compound	space group	case	method	strain energy E_s [meV atom⁻¹]	mean biaxial stress (tension positive) [GPa]
rhombohedral Ti3WHfC5	No. 160	(0001) plane strained biaxially by -0.5%	PET-OMat-S (machine-learned potential)	0.947	-2.793